DFT results

## TaWSe4 (space group C2/m)
WC results
remark: doubtful
density of states within about 0.4 eV of the Fermi level: 0.449 states/eV per atom

## Ti4C3 (space group R-3m), Hg substituting for Ti (site 2 of 2), 1 in 16
optB88-vdW results
remark: doubtful
density of states within about 0.4 eV of the Fermi level: 0.583 states/eV per atom

## Au (space group Cmcm), under +0.8% of biaxial strain in the (11-20) plane
AM05 results
remark: doubtful
density of states within about 0.4 eV of the Fermi level: 0.291 states/eV per atom

## ZrTi2N3 (space group I4/mmm)
BLYP results
density of states within about 0.4 eV of the Fermi level: 0.412 states/eV per atom